DFT results

We ran r2SCAN meta-GGA on Mn5Co6Ga (Cmmm, No. 65) and found that its mean energy for a set of vacant lattice sites is 1.58 eV. We ran r2SCAN meta-GGA on Pt5GaSi (P4/mmm, No. 123) and found that its mean energy for a set of vacant lattice sites is 0.77 eV. When NiRhAl2 (P4/mmm, No. 123) is calculated with r2SCAN meta-GGA, the mean energy for a set of vacant lattice sites is 1.16 eV. We ran r2SCAN meta-GGA on L12 UAl3 and found that its mean energy for a set of vacant lattice sites is 2.18 eV. We ran r2SCAN meta-GGA on L21 Ni2TiGa and found that its mean energy for a set of vacant lattice sites is 0.72 eV. When A15 Nb3Al is calculated with r2SCAN meta-GGA, the mean energy for a set of vacant lattice sites is 2.13 eV. We ran r2SCAN meta-GGA on Mn2Al (I4/mmm, No. 139) and found that its mean energy for a set of vacant lattice sites is 1.77 eV. We ran r2SCAN meta-GGA on MnNi3Ge2 (P63/mmc, No. 194) and found that its mean energy for a set of vacant lattice sites is 0.34 eV. When CaCu5-type YFe5 (P6/mmm) is calculated with r2SCAN meta-GGA, the mean energy for a set of vacant lattice sites is 2.20 eV. We ran r2SCAN meta-GGA on SrPdIn4 (Cmcm, No. 63) and found that its mean energy for a set of vacant lattice sites is 0.89 eV. When HfCoGa5 (P4/mmm) is calculated with r2SCAN meta-GGA, the mean energy for a set of vacant lattice sites is 0.15 eV. We ran r2SCAN meta-GGA on Sc2CuSi3 (Fmmm, No. 69) and found that its mean energy for a set of vacant lattice sites is 1.40 eV. When SrCo2Al9 (P6/mmm, No. 191) is calculated with r2SCAN meta-GGA, the mean energy for a set of vacant lattice sites is 2.01 eV. When Ca2Cu3Ge5 (Ibam, No. 72) is calculated with r2SCAN meta-GGA, the mean energy for a set of vacant lattice sites is 0.75 eV. We ran r2SCAN meta-GGA on Co3Ni (P63/mmc, No. 194) and found that its mean energy for a set of vacant lattice sites is 2.01 eV. When Os5Pt (C2/m, No. 12) is calculated with r2SCAN meta-GGA, the mean energy for a set of vacant lattice sites is 2.30 eV. When G-phase Nb6Ni16Ge7 is calculated with r2SCAN meta-GGA, the mean energy for a set of vacant lattice sites is 1.13 eV. We ran r2SCAN meta-GGA on Hf3Ni4Ge2Si2 (Immm, No. 71) and found that its mean energy for a set of vacant lattice sites is 1.73 eV. When Ti2CN (P4/mmm, No. 123) is calculated with r2SCAN meta-GGA, the mean energy for a set of vacant lattice sites is 1.95 eV. We ran r2SCAN meta-GGA on BaNi2Al9 (P6/mmm) and found that its mean energy for a set of vacant lattice sites is 0.66 eV. We ran r2SCAN meta-GGA on Y2Co2Ga (Immm, No. 71) and found that its mean energy for a set of vacant lattice sites is 1.57 eV. When Sc3Zr2Si3 (P63/mcm, No. 193) is calculated with r2SCAN meta-GGA, the mean energy for a set of vacant lattice sites is 2.36 eV. We ran r2SCAN meta-GGA on Ta4FeGa (P4/mcc) and found that its mean energy for a set of vacant lattice sites is 3.09 eV. When θ-CuGa2 is calculated with r2SCAN meta-GGA, the mean energy for a set of vacant lattice sites is 0.71 eV.